DFT results

orthorhombic ZrSi3O8 [C222] by GGA-PBE => volume per atom 10.2 A^3/atom